First-principles data

crystal & space group & method & remark & ΔE_mix vs. R-3m Sr2CaP2O8 and R-3m Sr2CaAs2O8 [meV/atom] \\
\hline
Sr2CaAsPO8 & #160 & PBEsol & doubtful: the cell and its end members may not have kept one structure & 9.523 \\